reaction HMe-amd* → Me-amd* + H* on Si-terminated IrSi(011) (axes b < a < c), HMe-amd: N,N'-dimethylacetamidine, Me-amd: N,N'-dimethylacetamidinate by optB88-vdW//rev-vdW-DF2 (remark: not checked against measurements) => ΔEr (each adsorbed species calculated separately) -0.22 eV